Within hybrid DFT (HSE06), an isolated sheet of WHfTe4 (cell parameters taken from WMoTe4) (remark: doubtful: this k-mesh is coarse for a metal) is found to have an E_vac − EF of 4.97 eV.

Within DFT-PBEsol, an isolated sheet of NbSe2 (+3.6% equibiaxial in-plane strain) is found to have an E_vac − EF of 5.70 eV.

Within RPBE, an isolated sheet of Cr3Te4 is found to have an E_vac − EF of 4.80 eV.

A sheet of Mo2Ta2Se3Te5 (on the lattice of Mo2V2Se3Te5) was studied in PBE+D3(BJ) (remark: doubtful), where its E_vac − EF equals 4.56 eV.

Within DFT-PBE, a sheet of ZrTaMo2Se8 is found to have an E_vac − EF of 5.48 eV.

Within DFT (r2SCAN), an isolated sheet of WTiS2Te2 (remark: doubtful) is found to have an E_vac − EF of 4.86 eV.

An isolated sheet of ZrSnSe2Te2 was studied in DFT-PBE, where its E_vac − EF equals 5.36 eV.

Within DFT-PBE, an isolated sheet of IrAsI (+1.5% equibiaxial in-plane strain) (remark: doubtful) is found to have an E_vac − EF of 4.20 eV.

An isolated sheet of Mn2AsPSe6 was studied in r²SCAN+rVV10, where its E_vac − EF equals 5.07 eV.

Within SCAN, an isolated sheet of Ti2GeO2 (cell parameters taken from V2GeO2) is found to have an E_vac − EF of 5.52 eV.

An isolated sheet of Fe2AsCl (uniaxial Δa/a0 = +0.8%, with a the shortest lattice vector) was studied in DFT-PBEsol (remark: doubtful), where its E_vac − EF equals 5.27 eV.

Within PBEsol+SOC, an isolated sheet of InNbS3 (remark: doubtful) is found to have an E_vac − EF of 4.32 eV.

An isolated sheet of CoC2N2S2 (εyy = +6%, other strain components zero, y in-plane and ⊥ shortest lattice vector) was studied in DFT-PBE, where its E_vac − EF equals 5.12 eV.

Within DFT (LDA), an isolated sheet of FeS (+0.75% in-plane uniaxial strain perpendicular to the shortest lattice vector) is found to have an E_vac − EF of 5.06 eV.

An isolated sheet of SnHgTeSe was studied in DFT-PBE (remark: doubtful), where its E_vac − EF equals 4.59 eV.

A sheet of VTe2 was studied in DFT (LDA), where its E_vac − EF equals 4.80 eV.

Within DFT (r2SCAN), an isolated sheet of SnMoS2Se2 is found to have an E_vac − EF of 6.00 eV.

An isolated sheet of ZrPbPBr was studied in DFT (LDA), where its E_vac − EF equals 4.46 eV.

An isolated sheet of RuFeBr6 (+0.8% equibiaxial in-plane strain) was studied in hybrid DFT (HSE06) (remark: doubtful: this k-mesh is coarse for a metal), where its E_vac − EF equals 6.00 eV.

Within DFT-PBEsol, an isolated sheet of NbS2 (cell parameters taken from NbSe2) is found to have an E_vac − EF of 6.19 eV.

An isolated sheet of VOBr (uniaxial Δa/a0 = +4% at fixed transverse dimensions, with a the shortest lattice vector) was studied in DFT-PBEsol, where its E_vac − EF equals 5.00 eV.

An isolated sheet of ReSSe was studied in r²SCAN+SOC, where its E_vac − EF equals 4.57 eV.

Within DFT-PBE, an isolated sheet of Ge is found to have an E_vac − EF of 4.74 eV.

Within DFT-PBE, an isolated sheet of HfSnSe2Te2 (cell parameters taken from HfTiSe2Te2) is found to have an E_vac − EF of 4.91 eV.

An isolated sheet of C (+0.8% equibiaxial in-plane strain) was studied in SCAN (remark: doubtful), where its E_vac − EF equals 4.31 eV.

Within vdW-DF-cx, an isolated sheet of Re3Se5Te (remark: doubtful) is found to have an E_vac − EF of 4.05 eV.

Within optB86b-vdW, a sheet of HfSnSe4 (-1% uniaxial strain along a shortest lattice vector) is found to have an E_vac − EF of 5.96 eV.

An isolated sheet of V2S3Se (+4% equibiaxial in-plane strain) was studied in DFT-PBEsol (remark: doubtful), where its E_vac − EF equals 5.76 eV.

Within vdW-DF-C09, an isolated sheet of HfSnS2Se2 (+0.8% equibiaxial in-plane strain) is found to have an E_vac − EF of 6.21 eV.

Within DFT (r2SCAN), an isolated sheet of NiCrS2Br2 is found to have an E_vac − EF of 5.73 eV.

Within HSEsol, an isolated sheet of MgP2ZrS6 (cell parameters taken from MgP2TiS6) (remark: doubtful: this k-mesh is coarse for a metal) is found to have an E_vac − EF of 4.10 eV.

Within DFT (LDA), a sheet of Sn2Ge2S4TeSe3 (-1.6% biaxial strain in its plane) (remark: doubtful) is found to have an E_vac − EF of 5.58 eV.